Computed values

Formula, Case, Theory, Remark, Result
single gas-phase pair of neutral Y and Ru atoms, "lowest electronic state found, head-on collision, by centre-of-mass energy", scalar-relativistic MP2, "not checked against measurements; less sure, as one determinant describes the pair poorly; far from CCSD(T), as second order isn't enough", distance of closest approach (at 1 eV) 1.604 Å; distance of closest approach (at 3 eV) 1.564 Å
single gas-phase pair of neutral Se and Re atoms, "lowest electronic state found, head-on collision, by centre-of-mass energy", scalar-relativistic PBE0, "not checked against measurements; lacks spin-orbit coupling, which matters here", distance of closest approach (at 1 eV) 1.800 Å; distance of closest approach (at 3 eV) 1.733 Å; distance of closest approach (at 10 eV) 1.593 Å; distance of closest approach (at 30 eV) 1.403 Å; distance of closest approach (at 100 eV) 1.151 Å; distance of closest approach (at 300 eV) 0.912 Å
single gas-phase pair of neutral Si and Ta atoms, "lowest electronic state found, head-on collision, by centre-of-mass energy", scalar-relativistic CCSD(T), "not checked against measurements; lacks spin-orbit coupling, which matters here", distance of closest approach (at 10 eV) 1.533 Å; distance of closest approach (at 100 eV) 1.038 Å
an isolated pair of neutral Ag and Au atoms, "lowest electronic state found, head-on collision, by centre-of-mass energy", scalar-relativistic r²SCAN, not checked against measurements, distance of closest approach (at 1 eV) 1.989 Å; distance of closest approach (at 3 eV) 1.902 Å; distance of closest approach (at 10 eV) 1.733 Å; distance of closest approach (at 30 eV) 1.519 Å; distance of closest approach (at 100 eV) 1.249 Å; distance of closest approach (at 300 eV) 0.996 Å
single gas-phase pair of neutral Be and Si atoms, "lowest electronic state found, head-on collision, by centre-of-mass energy", scalar-relativistic CCSD(T), not checked against measurements, distance of closest approach (at 1000 eV) 0.2403 Å; distance of closest approach (at 3000 eV) 0.1273 Å
single gas-phase pair of neutral P and Pt atoms, "lowest electronic state found, head-on collision, by centre-of-mass energy", scalar-relativistic ωB97M-V, not checked against measurements, distance of closest approach (at 300 eV) 0.820 Å; distance of closest approach (at 1000 eV) 0.584 Å; distance of closest approach (at 3000 eV) 0.4104 Å
single gas-phase pair of neutral S and Pd atoms, "lowest electronic state found, head-on collision, by centre-of-mass energy", scalar-relativistic CCSD(T), not checked against measurements, distance of closest approach (at 1000 eV) 0.551 Å; distance of closest approach (at 3000 eV) 0.3772 Å
single gas-phase pair of neutral Li and Cd atoms, "lowest electronic state found, head-on collision, by centre-of-mass energy", scalar-relativistic r²SCAN, not checked against measurements, distance of closest approach (at 1 eV) 2.002 Å; distance of closest approach (at 3 eV) 1.687 Å; distance of closest approach (at 10 eV) 1.310 Å; distance of closest approach (at 30 eV) 1.016 Å; distance of closest approach (at 100 eV) 0.740 Å; distance of closest approach (at 300 eV) 0.513 Å
an isolated pair of neutral H and B atoms, "lowest electronic state found, head-on collision, by centre-of-mass energy", scalar-relativistic Hartree-Fock, not checked against measurements, distance of closest approach (at 1 eV) 0.817 Å; distance of closest approach (at 3 eV) 0.754 Å; distance of closest approach (at 10 eV) 0.626 Å; distance of closest approach (at 30 eV) 0.4626 Å; distance of closest approach (at 100 eV) 0.2692 Å; distance of closest approach (at 300 eV) 0.1338 Å
single gas-phase pair of neutral Te and Pb atoms, "lowest electronic state found, head-on collision, by centre-of-mass energy", scalar-relativistic CCSD(T), not checked against measurements, distance of closest approach (at 300 eV) 1.051 Å
single gas-phase pair of neutral S and Cl atoms, "lowest electronic state found, head-on collision, by centre-of-mass energy", scalar-relativistic CCSD(T), not checked against measurements, distance of closest approach (at 1 eV) 1.563 Å; distance of closest approach (at 3 eV) 1.499 Å; distance of closest approach (at 10 eV) 1.362 Å; distance of closest approach (at 30 eV) 1.182 Å; distance of closest approach (at 100 eV) 0.937 Å; distance of closest approach (at 300 eV) 0.667 Å
single gas-phase pair of neutral Sr and Sb atoms, "lowest electronic state found, head-on collision, by centre-of-mass energy", scalar-relativistic ωB97M-V, not checked against measurements, distance of closest approach (at 1000 eV) 0.696 Å; distance of closest approach (at 3000 eV) 0.489 Å
an isolated pair of neutral Mn and Hf atoms, "lowest electronic state found, head-on collision, by centre-of-mass energy", scalar-relativistic Hartree-Fock, "not checked against measurements; lacks spin-orbit coupling, which matters here", distance of closest approach (at 10 eV) 1.650 Å; distance of closest approach (at 30 eV) 1.330 Å; distance of closest approach (at 100 eV) 1.051 Å
single gas-phase pair of neutral Na and Si atoms, "lowest electronic state found, head-on collision, by centre-of-mass energy", scalar-relativistic MP2, not checked against measurements, distance of closest approach (at 1000 eV) 0.3534 Å; distance of closest approach (at 3000 eV) 0.2173 Å
single gas-phase pair of neutral Rh and W atoms, "lowest electronic state found, head-on collision, by centre-of-mass energy", scalar-relativistic CCSD(T), "not checked against measurements; less sure, as one determinant describes the pair poorly", distance of closest approach (at 300 eV) 0.945 Å
single gas-phase pair of neutral Ar and Sb atoms, "lowest electronic state found, head-on collision, by centre-of-mass energy", scalar-relativistic CCSD(T), not checked against measurements, distance of closest approach (at 1000 eV) 0.596 Å; distance of closest approach (at 3000 eV) 0.4016 Å